An arsenic–magnesium defect pair (As_{Si}–Mg_{Si}) in α-quartz SiO2 in P3221, #154 (defect charge 0, electron spin 1/2, point symmetry ~C1) was studied in r²SCAN on HSE06 geometries (remark: HSE06, which gave the structure, may spread the hole too far), where its net spin on all the As atoms equals 0.00 electrons, its net spin on all the Mg atoms equals -0.01 electrons, its net spin on all the O atoms equals 1.01 electrons and its net spin on all the Si atoms equals 0.00 electrons.